Computed values

When bismuth arsenide [R3m, no. 160] is calculated with r²SCAN+D4, the cell volume per atom is 28.0 Å^3/atom. When Na2MgGeO4 [Pc] is calculated with r²SCAN, the cell volume per atom is 13.3 Å^3/atom. We ran r²SCAN on Sr2Ni [Pnma] and found that its cell volume per atom is 37.3 Å^3/atom. When M'-type thulium orthotantalate is calculated with r²SCAN+rVV10, the cell volume per atom is 11.7 Å^3/atom. When Mg36FeIr17 [P4/mmm] is calculated with r²SCAN, the cell volume per atom is 16.7 Å^3/atom. We ran r²SCAN on Cu8Ag [I4/mmm, no. 139] and found that its cell volume per atom is 12.1 Å^3/atom. We ran HSEsol on In5As3Se3 [Pmm2, no. 25] and found that its cell volume per atom is 28.7 Å^3/atom. We ran r²SCAN on Li2FeGaO4 [P2/m] and found that its cell volume per atom is 8.9 Å^3/atom.